Calculations on the ligand transfer O* + PCl3 → O-PCl2* + Cl*, which hands Cl to a top Hf atom (originally bonded to 6 O) on bare monoclinic HfO2(-111) (1.31 nm² cell) with r2SCAN+rVV10 (remark: the ligand ends on another atom) yield a Cl-Hf distance in the product between the atoms that were meant to bond of 5.44 Å and a length of the new P-O bond in the product of 1.57 Å.